SiO2 (No. 14)
functional: r2SCAN meta-GGA
lowest ω_opt(Γ) (< 0 if imaginary): 27.55 cm⁻¹
mean high-frequency relative permittivity: 2.357
mean long-wavelength refractive index: 1.535
expt.: SiO2 (phase not stated): electronic permittivity 2.3 (square of refractive index); SiO2 (quartz): refractive index 1.544 (white light)

CrRh2Ni9 intermetallic (No. 123)
functional: DFT (PBEsol)
lowest ω_opt(Γ) (< 0 if imaginary): 110.0 cm⁻¹

Mg2GeO4 (P-3m1)
functional: DFT (PBEsol)
lowest ω_opt(Γ) (< 0 if imaginary): 121.6 cm⁻¹
mean high-frequency relative permittivity: 3.165
mean long-wavelength refractive index: 1.779
birefringence Δn (ne − no): 0.068
expt.: Mg2GeO4 (spinel, Fd-3m): refractive index 1.768 (at 589 nm)

SrPd2In intermetallic (No. 51)
functional: SevenNet-l3i5 (machine-learned potential)
remark: doubtful: it relaxed to a cell whose proportions differ from the given one's by over 8%
lowest ω_opt(Γ) (< 0 if imaginary): 42.74 cm⁻¹